{"formula": "C2 Ta1 V1(10-10) surface", "sg": "R-3m", "case": "film thickness 3.5 Å", "xc": "LDA", "density of states N(E) averaged over approximately EF ± 0.2 eV [states/eV per atom]": 0.588}
{"formula": "Au", "case": "(001) film, about 10 Å thick, with Pt for the outermost Au", "xc": "PBE", "remark": "doubtful", "density of states N(E) averaged over approximately EF ± 0.2 eV [states/eV per atom]": 0.937}
{"formula": "cobalt iodide (CoI2)", "sg": "P-3m1", "case": "atomically thin sheet, number of layers: 2", "xc": "rev-vdW-DF2", "density of states N(E) averaged over approximately EF ± 0.2 eV [states/eV per atom]": 0.874, "spin polarization near the Fermi level [%]": 98.32, "largest local spin magnetic moment μ_spin [μB]": 0.899}
{"formula": "Ge2 Hf1 Si2 Ti1(100) surface", "sg": "C2", "case": "film thickness 4.4 Å", "xc": "PBE", "density of states N(E) averaged over approximately EF ± 0.2 eV [states/eV per atom]": 0.663}
{"formula": "Ge2 Pb1 Si1(010) surface", "sg": "Pmn21", "case": "film thickness 8.5 Å", "xc": "PBE", "density of states N(E) averaged over approximately EF ± 0.2 eV [states/eV per atom]": 0.291}
{"formula": "TiSi", "case": "(010) film, about 9 Å thick, with Al for the outermost Si", "xc": "LDA", "density of states N(E) averaged over approximately EF ± 0.2 eV [states/eV per atom]": 0.819}
{"formula": "Ta3Ti", "sg": "Cmmm", "case": "(010) surface, 9.3 Å film", "xc": "LDA", "density of states N(E) averaged over approximately EF ± 0.2 eV [states/eV per atom]": 1.792}
{"formula": "LaNiSi2", "sg": "Cmcm", "case": "(001) surface, 4.1 Å film", "xc": "r2SCAN", "density of states N(E) averaged over approximately EF ± 0.2 eV [states/eV per atom]": 0.632}
{"formula": "cupric oxide (CuO)", "case": "film with its surfaces parallel to the (101) planes, thickness ≈ 8 Å, Se substituted for the outermost O", "xc": "PBEsol", "density of states N(E) averaged over approximately EF ± 0.2 eV [states/eV per atom]": 0.453, "spin polarization near the Fermi level [%]": 8.03, "largest local spin magnetic moment μ_spin [μB]": 0.296}
{"formula": "Ni2 Sc1 Si2", "sg": "I4/mmm", "xc": "r2SCAN", "density of states N(E) averaged over approximately EF ± 0.2 eV [states/eV per atom]": 0.657}
{"formula": "ScAg2", "case": "(001) film, about 14 Å thick, with Au for the outermost Ag", "xc": "r2SCAN", "density of states N(E) averaged over approximately EF ± 0.2 eV [states/eV per atom]": 0.686}
{"formula": "Ni2SeTe", "sg": "P4mm", "case": "sheet, 3 layers", "xc": "LDA", "density of states N(E) averaged over approximately EF ± 0.2 eV [states/eV per atom]": 0.959}